Computed values

Formula & Case & Method & Remark & Result \\
\hline
pristine Cu(100) & N atom (bonded to 2 C, and to Cu of the surface) of intact adsorbed pyridine, coverage 0.99 per nm² & r²SCAN on r²SCAN+rVV10 geometries & - & ground-state Bader charge of N -1.25 e; N Bader charge (core-hole state, incl. hole charge) -1.23 e; adsorbate's uptake of Bader electrons in response to core ionisation (overstates the charge transfer) 0.94 \\
β-Si3N4(0001) surface with 6.0 NH2 and 6.0 NH groups per nm² & surface N atom (bonded to H and Si, and to Ta of the adsorbate; donating an H bond to N; 0.1 Å above the adsorbate-free surface's top heavy atom) beside the adsorbed product of the step N-Ta(NMe2)4* + NH3 → N-Ta(NH2)(NMe2)3* + HNMe2 (earlier: Ta(NMe2)5 binds at N-H and loses NMe2 as HNMe2), coverage 0.67 per nm² & r²SCAN on r²SCAN+rVV10 geometries & the product may have lower forms & ground-state Bader charge of N -1.75 e; N Bader charge (core-hole state, incl. hole charge) -1.46 e \\
α-cristobalite SiO2(101) surface with 4.9 single silanol groups per nm² & N atom (in C4H12N, which has no bond to the surface; bonded to 2 H and 2 C; donating 2 H bonds to O) of reacted HNEt2 (turned into C4H12N (with H from the slab, with no bond to the surface)), coverage 0.61 per nm² & r²SCAN on r²SCAN+rVV10 geometries & other products may be lower & ground-state Bader charge of N -1.18 e; N Bader charge (core-hole state, incl. hole charge) -1.20 e; adsorbate's uptake of Bader electrons in response to core ionisation (overstates the charge transfer) 0.14 \\
gallium nitride GaN & vacancy–Si defect pair (V_Ga–Si_Ga), charge -2 & DFT (r2SCAN) & - & net Bader charge of one nitrogen atom located 1.2 Å from the centre of the defect -1.89 e; N Bader charge averaged over 2 atoms located 2.4 Å from the center of the defect -1.85 e; N Bader charge averaged over 2 atoms located 2.7 Å from the center of the defect -1.58 e; Ga Bader charge averaged over 4 atoms located 2.7 Å from the center of the defect 1.62 e; net Bader charge of one nitrogen atom located 3.3 Å from the centre of the defect -1.84 e; Ga Bader charge averaged over 2 atoms located 3.5 Å from the center of the defect 1.62 e \\